Ga5Si (space group P-62m) by WC -> electronic DOS in a window of about ±0.2 eV centered on the Fermi energy 0.422 states/eV per atom
Mo3NiSe8 (space group R-3, no. 148) by v2-sregTM (remark: doubtful) -> net spin moment 0.3 μB/atom
RhNbGe (space group F-43m, no. 216), uniaxial [110] strain of +0.5% by MACE-MPA-0 (machine-learned potential) -> energy relative to the unstrained structure 0.250 meV per atom, longitudinal stress in uniaxial tension (+) or compression (−) 0.886 GPa
AlMoNbTi (space group P4mm, no. 99) by HSE06 -> C13 113.5 GPa, C33 237.7 GPa, C44 86.07 GPa, Poisson's ratio (Voigt–Reuss–Hill average) 0.285, longitudinal sound velocity vl (polycrystalline) 6.429 km s⁻¹, S-wave velocity of the polycrystalline material 3.523 km s⁻¹
Ir2ZrSc (space group Cmmm, no. 65) by rev-vdW-DF2 -> electronic DOS in a window of about ±0.2 eV centered on the Fermi energy 0.547 states/eV per atom, average vF 5.266 10⁵ m/s
AgK2SbO4 (space group I-4, no. 82), ε_biax = +2% in the (001) plane by r²SCAN -> average volume per atom 19 Å^3/atom
wurtzite magnesium selenide (space group P63mc, no. 186) by r²SCAN -> average lattice thermal conductivity at 300 K 24.84 W/m-K, in-plane (⊥ c) lattice thermal conductivity at 300 K 23.55 W/m-K, c-axis lattice thermal conductivity at 300 K 27.44 W/m-K, isotopically pure lattice thermal conductivity κ_pure at 300 K, averaged over x, y and z 27.48 W/m-K
MgScNi4 (space group F-43m) by vdW-DF2 -> electronic DOS in a window of about ±0.4 eV centered on the Fermi energy 0.810 states/eV per atom
WAu6Sn (space group P4/mmm) by PET-OMat-S (machine-learned potential) -> incompressibility 125 GPa
Ni2PtRuGe2 (space group P4mm, no. 99) by rSCAN -> electronic DOS in a window of about ±0.2 eV centered on the Fermi energy 0.796 states/eV per atom, spin polarization around the Fermi energy -40.26 %, largest on-site spin moment 0.756 μ_B
Ag3CuTi2 (space group P-6m2, no. 187) by MS1 -> E_form 0.0 eV/atom
TiMg2GeSe6 (space group R3, no. 146) by LDA -> electronic DOS in a window of about ±0.2 eV centered on the Fermi energy 0.158 states/eV per atom
ZrMgN2 (space group R-3m, no. 166) by WC -> average volume per atom 11 Å^3/atom
Sn2Ge5C (space group Cmm2, no. 35) by OFR2 -> electronic DOS in a window of about ±0.4 eV centered on the Fermi energy 0.153 states/eV per atom
CoNiTa (space group P63/mmc, no. 194) by MACE-MPA-0 (machine-learned potential) (remark: without LO-TO splitting) -> ω_max(Γ) 244 cm^-1
In2Ga3Sb2As3 (space group Imm2) by LDA -> average volume per atom 27 Å^3/atom
RbHS (space group R3m) by PET-OMAD-S (machine-learned potential) -> average volume per atom 26 Å^3/atom
PbLi2GeSe2S2 (space group Fmm2, no. 42) by r²SCAN -> average volume per atom 22 Å^3/atom
TaMoSi3C5 (space group R3m) by HSE06 -> electronic DOS in a window of about ±0.2 eV centered on the Fermi energy 0.248 states/eV per atom
In3CdBa (space group I-4m2, no. 119), uniaxial ε_[100] = +2%, ε⊥ = 0 by r²SCAN (remark: without LO-TO splitting) -> ω_max(Γ) 151 cm^-1
TiNiC (space group P-62m) by SevenNet-l3i5 (machine-learned potential) -> average volume per atom 10 Å^3/atom
Zn5CaS4Se2 (space group P3m1, no. 156) by optB86b-vdW (remark: doubtful: it includes the strain energy of another functional's geometry) -> E_form -0.9 eV/atom
Al3Ni5 (space group Cmmm, no. 65) by LDA (VWN) -> electronic DOS in a window of about ±0.2 eV centered on the Fermi energy 0.489 states/eV per atom
AuSn (space group Fm-3m) by HISS (remark: doubtful) -> electronic DOS in a window of about ±0.4 eV centered on the Fermi energy 0.457 states/eV per atom